DFT results

Task: estimate the HSE06 ΔSCF on r²SCAN+rVV10 geometries result for a surface N atom (bonded to 2 H and Si, and to Hf of the adsorbate; 0.1 Å above the adsorbate-free surface's top heavy atom; one of 3 alike) beside the adsorbed product of the step N-HfCl2(NH2)* + NH3 → N-HfCl(NH2)2* + HCl (earlier: HfCl4 binds at N-H and loses Cl as HCl, then NH3 replaces the grafted group's Cl with NH2, releasing HCl) on (0001) surface of β-Si3N4 with NH2 and NH coverages of 6.0 and 6.0 nm⁻² (adsorbed at a surface density of 0.67 × 10¹⁴ per cm²) (remark: its lab check passed, but had no case like this; the product may have lower forms).
Answer: core-level N 1s binding energy (from the vacuum level of the adsorbate-free surface, calibrated to one measured line) 402.12 eV and core-level N 1s binding-energy shift (relative to the substrate's own line) 1.68 eV